Calculated properties

At the r2SCAN meta-GGA level, hexagonal GeNb₃O₆ [P6₃/mcm] shows an imaginary part of the interband dielectric function at 0.5 eV of 1.3, an imaginary part of the interband dielectric function at 0.75 eV of 1.2, an imaginary part of the interband dielectric function at 1 eV of 1.1, an imaginary part of the interband dielectric function at 1.25 eV of 0.70, an imaginary part of the interband dielectric function at 1.5 eV of 0.02 and an imaginary part of the interband dielectric function at 2 eV of 0.68.

At the r2SCAN meta-GGA level, monoclinic Ag₅Zn [Cm] shows an imaginary part of the interband dielectric function at 3 eV of 1.5 and an imaginary part of the interband dielectric function at 5 eV of 3.8.

According to r2SCAN meta-GGA, cubic Y₄RuGa₁₂ [Im-3m] has an imaginary part of the interband dielectric function at 0.5 eV of 114, an imaginary part of the interband dielectric function at 0.75 eV of 63, an imaginary part of the interband dielectric function at 1 eV of 28, an imaginary part of the interband dielectric function at 1.25 eV of 31, an imaginary part of the interband dielectric function at 1.5 eV of 37 and an imaginary part of the interband dielectric function at 2 eV of 19.

According to r2SCAN meta-GGA, La6FeIn2 [I4/mmm] has an imaginary part of the interband dielectric function at 0.5 eV of 56, an imaginary part of the interband dielectric function at 0.75 eV of 46, an imaginary part of the interband dielectric function at 1 eV of 33, an imaginary part of the interband dielectric function at 1.25 eV of 28, an imaginary part of the interband dielectric function at 1.5 eV of 28 and an imaginary part of the interband dielectric function at 2 eV of 21.

At the r2SCAN meta-GGA level, tetragonal Y₂Ni₄GeP₃ [P-4m2] shows an imaginary part of the interband dielectric function at 3 eV of 12 and an imaginary part of the interband dielectric function at 5 eV of 10.

At the r2SCAN meta-GGA level, tetragonal LaCuAl₆ [P4/mmm] shows an imaginary part of the interband dielectric function at 3 eV of 24 and an imaginary part of the interband dielectric function at 5 eV of 6.1.

At the r2SCAN meta-GGA level, orthorhombic Ga₃Al₅ [Cmmm] shows an imaginary part of the interband dielectric function at 3 eV of 5.2 and an imaginary part of the interband dielectric function at 5 eV of 1.0.

At the r2SCAN meta-GGA level, monoclinic LaNb₂O₆ [C2/m] shows an imaginary part of the interband dielectric function at 0.5 eV of 0.00, an imaginary part of the interband dielectric function at 0.75 eV of 0.83, an imaginary part of the interband dielectric function at 1 eV of 3.1, an imaginary part of the interband dielectric function at 1.25 eV of 3.8, an imaginary part of the interband dielectric function at 1.5 eV of 0.94 and an imaginary part of the interband dielectric function at 2 eV of 2.6.